Simulation summary

## Fe3Ni3AsP2 (space group Pm)
GGA-PBE results
crystal density: 7.698 g cm⁻³
average nearest-neighbour interatomic distance: 2.272 Å
unit-cell parameter a: 5.875 Å
unit cell dimension b: 3.400 Å
c: 5.950 Å
conventional unit cell angle β: 119.3 degrees

## Bi$_4$AsO$_4$Br (space group No. 12), P = 2 GPa
GGA-PBE results
maximum first-shell Bi–neighbour separation r$_{max}$: 2.407 Å
relative volume change: -3.925 %

## Lu$_2$CoAl$_8$ (space group No. 123), P = 3 GPa
GGA-PBEsol results
V/N: 17 A^3/atom

## Ge (space group No. 194)
LDA results
electronic density of states near the Fermi level (within about 0.2 eV): 0.449 states/eV per atom

## WMoIrPt (space group No. 25), -2% [001] uniaxial strain
GGA-PBE results
electronic density of states near the Fermi level (within about 0.2 eV): 0.530 states/eV per atom
average electron speed at the Fermi level: 5.095 10⁵ m/s
uniaxial tensile stress (negative in compression): -10.10 GPa

## AlN
GW (G₀W₀@LDA) results
calculated E$_g$ (direct): 5.917 eV
experiment: band gap = 6.2 eV (wurtzite, 300 K, direct)

## LiNiP$_2$O$_7$ (space group No. 5), biaxially strained by -0.8% in the (100) plane
GGA-PBEsol results
V/N: 10 A^3/atom

## HfTi2O6 (space group C222), at 2 GPa
GGA-PBEsol results
calculated electronic band gap: 3.6 eV